DFT results

Task: estimate the r²SCAN result for Mg+Ti co-substituted rocksalt AlN (cation-site fractions: 25% Mg, 25% Ti) (fully relaxed Al₂₄Mg₁₂Ti₁₂N₄₈ supercell, one special quasi-random structure) (remark: not checked against measurements).
Answer: a 4.164 Å